Simulation summary

[harmonic transition-state theory on rev-vdW-DF2] the reaction CHCHCHCHCCH2C* → CHCCHCHCCH2C* + H* on Ir(100) (remark: this method missed its lab check on barriers): log10 k_fwd (s⁻¹) at 200 °C = 11.7, log10 k_fwd (s⁻¹) at 300 °C = 11.9, log10 k_fwd (s⁻¹) at 400 °C = 12.1, log10(k_rev/s⁻¹) at 300 °C, per site at unit coverages = 5.7
[harmonic transition-state theory on rev-vdW-DF2] Al(CH₃)₃Cl* → Al(CH₃)₃* + Cl* on Ru(0001) (remark: this method missed its lab check on barriers; a bond is so stretched that an adsorbate may be little more than its pieces; only an estimate, as no saddle converged): log10 k_fwd (s⁻¹) at 200 °C = 10.2, log10 k_fwd (s⁻¹) at 300 °C = 10.7, log10 k_fwd (s⁻¹) at 400 °C = 11.0